formula & space group & case & theory & shortest Pb–C bond length, q = 0 [Å] & Δr(Pb) from the lattice site, q = 0 [Å] \\
\hline
4H-SiC & P63mc & Pb on Si's site, on the 2b site with 4 C neighbours at a mean 1.89 Å & HSE06 & 2.14 & 0.01 \\